Computed values

| crystal | symmetry | case | functional | remark | result |
|---|---|---|---|---|---|
| Al8 Mn4 Sc1 | C2/m, #12 | substitutional Zn impurity at the Al site (12-fold site), substituted fraction x = 1/16 | optPBE-vdW | - | density of states within about 0.4 eV of the Fermi level 0.729 states/eV per atom |
| Al3 Fe1 Si2 Ti3 | P31m, #157 | substitutional Ga impurity at the Si site, substituted fraction x = 1/6 | PET-OMat-S (machine-learned potential) | - | substitution energy 0.37 eV |
| Br2 Cd1 O2 Sn2 | C2/m, #12 | sheet, 1-layer-thick film | HSE12s | - | electron affinity 3.14 eV |
| MnCo2Si | P4/mmm | neutral Co vacancy, 32-atom cell, from the pure elements | DFT-PBEsol | - | defect formation energy 1.33 eV |
| Ir1 Y5 Zn4 | P4/mmm, #123 | (1 1 0) slab, 7.4 Å slab | DFT-PBEsol | - | density of states within about 0.2 eV of the Fermi level 0.847 states/eV per atom |
| ZrMnGe | - | (001) film, about 14 Å thick (on the ordered crystal's own axes), with Hf for the outermost Zr | hybrid DFT (HSE06) | doubtful | work function 3.42 eV |
| Mo2 N3 Ta1 | P-31m, #162 | (10-10) slab, 4.3 Å slab | HSEsol | - | computed band gap 0.00 eV |
| La4 Sr1 | I4/mmm, #139 | - | PET-OMat-S (machine-learned potential) | - | energy of formation 0.05 eV/atom |
| C3 N3 Ti5 V1 | Pm, #6 | neutral C vacancy (next to 5 Ti and 1 V), 24-atom supercell, referenced to the pure elements | DFT-PBEsol | - | defect formation energy 0.80 eV |
| Zr2O | Pnnm | - | MACE-MPA-0 (machine-learned potential) | doubtful: it relaxed to a cell whose proportions differ from the given one's by over 8% | volume 16.5 Å³/atom |
| Sc2PdAg | P4/mmm | neutral Ag vacancy, 32-atom cell | DFT (r2SCAN) | - | mean outward shift of the defect site's first shell of neighbours -0.067 Å; largest shift of a host atom 0.067 Å |
| Ge6 Mo2 W1 | Immm, #71 | (0 1 0) slab, 4.1 Å slab | DFT-PBEsol | - | work function 4.53 eV |
| Zr3N2 | R3m | - | DFT-PBEsol | - | volume 14.2 Å³/atom |
| Rh2 Sn2 Sr1 | I4/mmm, #139 | (1 0 0) slab, 4.4 Å slab | rev-vdW-DF2 | - | work function 4.09 eV |
| Ge11 Si1 | R3, #146 | neutral Si vacancy, 48-atom cell, Si-rich growth conditions | DFT (r2SCAN) | doubtful | defect formation energy 2.64 eV |
| B2 Cr1 V1 | Amm2, #38 | substitutional Mo impurity at the vanadium site, substituted fraction x = 1/7 | r2SCAN-L | doubtful: it includes the strain energy of another functional's geometry | substitution energy 1.04 eV |
| Nb14 Sb1 Ta1 | P4/mmm, #123 | neutral Nb vacancy (site 5 of 5), 32-atom supercell, referenced to the pure elements | DFT (r2SCAN) | - | defect formation energy 2.68 eV |
| Al1 Zn3 Zr4 | P4/mmm, #123 | - | BLYP | - | density of states within about 0.4 eV of the Fermi level 0.755 states/eV per atom |
| Ca1 Hg1 | - | (110) film, thickness ~10 Å, Mg replacing the outermost Hg atoms | DFT (LDA) | - | work function 3.36 eV |
| Na1 P1 Se3 | C2/m, #12 | (1 1 0) slab, 12.0 Å slab | hybrid DFT (HSE06) | - | mean distance to the nearest neighbour 2.329 Å; distance between the film's outermost nuclei 10.57 Å; shortest distance between two atoms 2.117 Å |
| lithium niobate-type ZnGeO$_3$ | - | substitutional In impurity at the Zn site, substituted fraction x = 1/8 | DFT-PBEsol | doubtful | substitution energy 1.12 eV |
| Cd1 La1 Pd1 | P-62m, #189 | - | PET-OMat-S (machine-learned potential) | - | volume 24.4 Å³/atom |
| In2 N1 P1 | P3m1, #156 | substitutional As impurity at the N site (site 1 of 3), substituted fraction x = 1/9 | r2SCAN+D3(BJ)-ATM | - | substitution energy -0.96 eV |
| Ga2 Ge2 Y3 | C2/m, #12 | - | DFT (r2SCAN) | - | lattice constant a 10.71 Å; lattice constant b 4.229 Å; lattice constant c 7.466 Å; density 5.912 g/cm³; mean distance to the nearest neighbour 2.704 Å; β of the conventional cell 113.7 ° |